Mg₂Sc₂Ni in No. 139, +1% isotropic strain within the (001) plane; MACE-MPA-0 (machine-learned potential); strain energy 1.140 meV/atom; mean biaxial stress (tension positive) 0.892 GPa
ZrNi₂ in No. 227; DFT (PBEsol); density of states within about 0.2 eV of the Fermi energy 1.040 states/eV per atom; directionally averaged bare plasma frequency 3.802 eV
B3P2Sb in P3m1; sX-LDA; calculated minimum direct band gap 1.886 eV
brookite (titanium dioxide), -0.8% [001] uniaxial strain; r2SCAN+D3(BJ)-ATM; static εr 58.5 [experimental value: unstrained TiO2 (brookite, Pbca): static permittivity 78 (298 K, at 1 MHz)]